Crystal	System	Functional	Remark	Electric quadrupole coupling constant C_Q of the O-17 nucleus [MHz]	Electric-field-gradient (EFG) asymmetry η
amorphous InGaZnO4	O atom (neighbours Ga at 1.85 Å (which has 4 O), In at 2.12 Å (5 O), In at 2.15 Å (5 O); 3.63 Å from the defect) at an O vacancy holding two H (charge 0; as two H on metals; the missing O was bonded to 3 In and 1 Ga; nearest metals Ga at 1.7 Å, In at 2.1 Å, In at 2.3 Å, In at 2.6 Å and Zn at 3.4 Å)	LAK on r²SCAN geometries	such values missed their lab check; a learned potential made the glass	3.99	0.46